{"compound": "rock-salt ScN", "space_group": "#225", "system": "ε_biax = +2% in the (001) plane", "method": "revTPSS", "ΔE vs. the undeformed cell [meV/atom]": 11.95, "average in-plane normal stress (+ tensile, − compressive) [GPa]": 8.349}
{"compound": "InGaO3", "space_group": "#8", "system": "uniaxial strain ε = +3% along [001]", "method": "MACE-MPA-0 (machine-learned potential)", "ΔE vs. the undeformed cell [meV/atom]": 3.529, "σ_uniaxial (tensile > 0) [GPa]": 3.263}
{"compound": "Pt2NiCu9", "space_group": "#123", "system": "strained +3.6% in shear between [001] and [100]", "method": "EAM (force field)", "ΔE vs. the undeformed cell [meV/atom]": 4.170, "shearing stress (τ) [GPa]": 3.177}
{"compound": "Al12As9SbP2", "space_group": "#6", "system": "ε_biax = +1.2% in the (010) plane", "method": "CHGNet 0.3.0 (machine-learned potential)", "ΔE vs. the undeformed cell [meV/atom]": 1.015, "average in-plane normal stress (+ tensile, − compressive) [GPa]": 0.593}
{"compound": "Na2PdC2", "space_group": "P-3m1", "system": "+2% biaxial strain in the (0001) plane", "method": "GGA-PBEsol", "ΔE vs. the undeformed cell [meV/atom]": 2.667, "average in-plane normal stress (+ tensile, − compressive) [GPa]": 1.205}
{"compound": "InTaS2Se2", "space_group": "Pm", "system": "+1% biaxial strain in the (100) plane, other dimensions held", "method": "PBE+D3(BJ)", "ΔE vs. the undeformed cell [meV/atom]": 1.337, "average in-plane normal stress (+ tensile, − compressive) [GPa]": 0.973}
{"compound": "Fe7Co", "space_group": "#10", "system": "uniaxial strain ε = -3% along [010]", "method": "GGA-PBEsol", "remark": "doubtful", "ΔE vs. the undeformed cell [meV/atom]": 7.617}
{"compound": "ordered Ge0.25Si0.75O2", "space_group": "#71", "system": "ε_biax = -0.75% in the (001) plane", "method": "PET-MAD-S 1.6 (machine-learned potential)", "ΔE vs. the undeformed cell [meV/atom]": 2.350, "average in-plane normal stress (+ tensile, − compressive) [GPa]": -6.297}
{"compound": "YSeH", "space_group": "#187", "system": "ε_biax = +0.5% in the (0001) plane", "method": "PET-OMat-S (machine-learned potential)", "ΔE vs. the undeformed cell [meV/atom]": 0.551, "average in-plane normal stress (+ tensile, − compressive) [GPa]": 1.061}
{"compound": "Si7C", "space_group": "P3m1", "system": "-1.6% uniaxial strain along [11-20]", "method": "rev-vdW-DF2", "remark": "doubtful: it includes the strain energy of another functional's geometry", "ΔE vs. the undeformed cell [meV/atom]": 2.034}
{"compound": "AlCl3", "system": "freestanding sheet, in-plane strain: -1%, biaxial", "method": "r2SCAN meta-GGA", "ΔE vs. the undeformed cell [meV/atom]": 1.850, "average in-plane stress (tensile positive) [N/m]": -0.626}
{"compound": "spinel MgGa2O4", "system": "ε_biax = +1.5% in the (001) plane", "method": "GFN1-xTB (tight binding)", "ΔE vs. the undeformed cell [meV/atom]": 1.268, "average in-plane normal stress (+ tensile, − compressive) [GPa]": 1.238}
{"compound": "La-123 (Ba2LaCu3O7)", "system": "uniaxial strain ε = +2% along [001]", "method": "PET-OMAD-S (machine-learned potential)", "ΔE vs. the undeformed cell [meV/atom]": 1.833, "σ_uniaxial (tensile > 0) [GPa]": 2.166}
{"compound": "delta2-MoN", "system": "ε_biax = -2.4% in the (10-10) plane", "method": "PET-OMat-S (machine-learned potential)", "ΔE vs. the undeformed cell [meV/atom]": 24.55, "average in-plane normal stress (+ tensile, − compressive) [GPa]": -16.53}
{"compound": "W2Mo2S7Se", "space_group": "#156", "system": "ε_biax = -0.5% in the (0001) plane", "method": "MACE-MPA-0+D3(BJ) (machine-learned potential)", "ΔE vs. the undeformed cell [meV/atom]": 0.908, "average in-plane normal stress (+ tensile, − compressive) [GPa]": -1.629}
{"compound": "Cs2AgGaCl6", "space_group": "#164", "system": "+2.4% strain along the [0001] axis, no transverse cell relaxation", "method": "SevenNet-l3i5+D3(BJ) (machine-learned potential)", "ΔE vs. the undeformed cell [meV/atom]": 1.798, "σ_uniaxial (tensile > 0) [GPa]": 0.810}
{"compound": "Cd3F2Br2Cl2", "space_group": "#69", "system": "uniaxial strain ε = -1% along [001]", "method": "GGA-PBE", "ΔE vs. the undeformed cell [meV/atom]": 0.353, "σ_uniaxial (tensile > 0) [GPa]": -0.324}
{"compound": "CoNiTi2O6", "space_group": "#146", "system": "uniaxial strain ε = +1.2% along [0001]", "method": "PET-OMat-S (machine-learned potential)", "remark": "not the ground state", "ΔE vs. the undeformed cell [meV/atom]": 0.919, "σ_uniaxial (tensile > 0) [GPa]": 2.312}
{"compound": "TaNbCo6", "space_group": "P-6m2", "system": "+2.4% uniaxial strain along [0001], other dimensions held", "method": "PET-OMat-S (machine-learned potential)", "ΔE vs. the undeformed cell [meV/atom]": 7.924, "σ_uniaxial (tensile > 0) [GPa]": 8.499}
{"compound": "Pb3Ti2SnO9", "space_group": "Pm", "system": "+1.6% uniaxial strain along [010], other dimensions held", "method": "GGA-PBE", "ΔE vs. the undeformed cell [meV/atom]": 1.570, "σ_uniaxial (tensile > 0) [GPa]": 2.499}
{"compound": "LaYAl2O6", "space_group": "#121", "system": "uniaxial strain ε = -3.6% along [100]", "method": "PET-MAD-S 1.6 (machine-learned potential)", "ΔE vs. the undeformed cell [meV/atom]": 14.59, "σ_uniaxial (tensile > 0) [GPa]": -12.68}
{"compound": "ordered Ge0.5Si0.5O2", "space_group": "#65", "system": "+3% strain along the [010] axis, no transverse cell relaxation", "method": "rigid-ion Morse (force field)", "ΔE vs. the undeformed cell [meV/atom]": 12.00, "σ_uniaxial (tensile > 0) [GPa]": 13.68}
{"compound": "Cs2PtC2", "space_group": "P-3m1", "system": "+4.5% uniaxial strain along [0001], other dimensions held", "method": "PET-OMat-S (machine-learned potential)", "ΔE vs. the undeformed cell [meV/atom]": 44.35, "σ_uniaxial (tensile > 0) [GPa]": 9.693}
{"compound": "NaSi2N3", "space_group": "#36", "system": "strained +2.25% in shear between [100] and [001]", "method": "DFT-LDA", "ΔE vs. the undeformed cell [meV/atom]": 1.523, "shearing stress (τ) [GPa]": 2.091}